DD-PBE0 on HSE06 geometries gives a rhenium atom occupying a tin lattice site in rutile tin(IV) oxide [P4_2/mnm, no. 136] (charge +2, spin 1/2, about D2h symmetry, nucleus: O with 3 Sn at 2.04 to 2.07 Å, 5.67 Å from the atom with the most spin, mean of 4 alike) an isotropic ¹⁷O HFCC of -0.69 MHz, a ¹⁷O dipolar hyperfine coupling T (A∥ = a_iso + 2T) of -0.19 MHz, a CQ(¹⁷O) of 6.64 MHz and a net unpaired spin inside the atomic Voronoi polyhedron of 0.001 electrons.
HSE06-D3(BJ)//r²SCAN+rVV10 predicts that a neutral In atom on Si's site in clean strained-Si (001) surface (2×1, +1.5% in-plane strain) (lateral cell area of 2.44 nm²) (remark: r2SCAN+rVV10 missed its lab check; a bare dimer is flat rather than buckled in some state; includes a rearrangement of the surface; its electronic state is in doubt; may include the trapping of the dopant's carrier; on this stretched face a flat dimer may be lower) has a segregation energy from the ninth to the second atomic layer, negative if favourable of -1.01 eV, an E_seg, 9th → 3rd layer, under a dimer row (negative if favorable) of -0.93 eV and a segregation energy from the ninth to the fourth atomic layer (under a dimer row), negative if favourable of -0.71 eV.
harmonic transition-state theory on RPBE//rev-vdW-DF2 predicts that the reaction Al(N(CH3)2)* → Al* + N(CH3)2* on Al-terminated D023-ZrAl3(110) (remark: the barrier may be too low, as DFT didn't follow the whole path) has a log10 of the forward rate constant in s⁻¹ at 200 °C of 9.1, a log10 of the forward rate constant in s⁻¹ at 300 °C of 10.0, a log10 of the forward rate constant in s⁻¹ at 400 °C of 10.6 and a log10 of the reverse rate coefficient in s⁻¹ per surface site at 300 °C, for unit coverages of the reacting species of 4.7.
RPBE//r²SCAN+rVV10 predicts that the reaction CuCl2(PMe3)* + 2 H* (on O) → Cu vacancy holding 2 H + CuCl2(PMe3)(g) at a top Cu atom (originally bonded to 3 O) on bare CuO(111) (1.39 nm² cell) (remark: not checked against measurements; a state may be metastable; another spin state is close in energy; its electronic state is in doubt; r2SCAN+rVV10 distorts this crystal's cell) has a desorption energy (E_des) of the etch product of 0.57 eV.
harmonic transition-state theory on rev-vdW-DF2 gives the reaction Ta(CH3)3Cl2* → Ta(CH2)(CH3)2Cl2* + H* on Si-terminated TaSi2(10-12) precovered with 6.5 CH3 per nm² (lateral cell area: 1.53 nm²) (remark: this method missed its lab check on clean surfaces' barriers; the surface itself rearranges; the layer rearranges into a higher form than its reference, and a lower one may exist; a lower path, on which other bonds change too, may exist; may be too fast, as any rise to the separated fragments isn't counted) a log10 of the forward rate constant in s⁻¹ at 200 °C of -7.8, a log10 of the forward rate constant in s⁻¹ at 300 °C of -5.1, a log10 of the forward rate constant in s⁻¹ at 400 °C of -3.1 and a log10 of the unblocked reaction probability per gas-surface encounter at 300 °C (no blocking by the layer) of -18.6.
rev-vdW-DF2 gives O3 adsorbed on Ir(111) precovered with 1.9 (EtCp) per nm² (1.61 nm² cell) (remark: includes a transfer of charge that depends on the cell, and is probably overstated; an adsorbed state may be short-lived; only a state on top of the layer, and a chemisorbed one may have been missed; it may split as it lands) a total net Bader charge summed over the adsorbate atoms of -0.47 e, a change in surface work function after adsorption of 0.96 eV and a wavenumber of the stiffest harmonic adsorbate mode of 1038 cm⁻¹.
rev-vdW-DF2 gives BH2 adsorbed on Rh(111) precovered with 2.5 Me-amd per nm² (1.57 nm² cell, Me-amd: N,N'-dimethylacetamidinate) a total net Bader charge summed over the adsorbate atoms of 0.03 e, a change in surface work function after adsorption of 0.04 eV and a wavenumber of the stiffest harmonic adsorbate mode of 2414 cm⁻¹.
r²SCAN-D4/SMD//B3LYP-D4 predicts that Si–N bond cleavage by HF at SiF2-NH in the SiF2NH(SiH2NH)3 ring (silicon nitride cluster model) in aqueous solution (3 additional explicit H₂O, etchant at 1 mol L⁻¹, associative reaction path) (remark: this method missed its lab check; the change with temperature is unreliable; ωB97M-V's Si-N barriers are far below those from measured etch rates) has a decadic logarithm of the Eyring–Polanyi rate per bond in s⁻¹ at 80 °C with etchant at 1 mol dm⁻³ of 6.8.